{"formula": "a-InGaZnO₄ (cooling rate 270 K/ps)", "case": "O atom (bonded to 2 In and 1 Ga; 3.63 Å from the defect) at an O vacancy holding one H (charge +1; as H on metal; the missing O was bonded to 2 In and 2 Ga; nearest metals Ga at 1.8 Å, In at 2.1 Å, Ga at 2.3 Å, In at 2.5 Å and In at 3.6 Å)", "xc": "r2SCAN", "remark": "not checked against measurements; a learned potential made the glass; without the cell's charged background, about 0.2 eV higher per unit of positive charge; with the core hole its sign may differ", "initial-state ΔBE(O 1s) vs. the O mean in the defect-free film [eV]": 0.00, "initial-state contribution to the O 1s binding energy shift, referenced to the same atom with no defect present [eV]": 0.11}